r2SCAN predicts that Ca3Ni2Si4 in C2/m has a ħω_p of 3.48 eV, a v_F,rms of 4.51 ×10⁵ m/s, a ρ·λ of 19.7 ×10⁻¹⁶ Ω m², an ω_p,min of 2.51 eV, a plasma frequency along the direction where it is highest of 4.44 eV and a ρ × λ (best axis) of 12.5 ×10⁻¹⁶ Ω m². r2SCAN gives MnHf₂ in Cmcm a ħω_p of 3.36 eV, a v_F,rms of 3.80 ×10⁵ m/s, a ρ·λ of 17.8 ×10⁻¹⁶ Ω m², an ω_p,min of 2.69 eV, a plasma frequency along the direction where it is highest of 3.81 eV and a ρ × λ (best axis) of 14.7 ×10⁻¹⁶ Ω m². r2SCAN predicts that ZrY₅ in Amm2 has a ħω_p of 2.62 eV, a v_F,rms of 2.68 ×10⁵ m/s, a ρ·λ of 20.5 ×10⁻¹⁶ Ω m², an ω_p,min of 2.12 eV, a plasma frequency along the direction where it is highest of 2.94 eV and a ρ × λ (best axis) of 16.3 ×10⁻¹⁶ Ω m². r2SCAN gives RuZr₃N in Cmcm a ħω_p of 2.63 eV, a v_F,rms of 2.26 ×10⁵ m/s, a ρ·λ of 18.1 ×10⁻¹⁶ Ω m², an ω_p,min of 1.73 eV, a plasma frequency along the direction where it is highest of 3.44 eV and a ρ × λ (best axis) of 11.5 ×10⁻¹⁶ Ω m².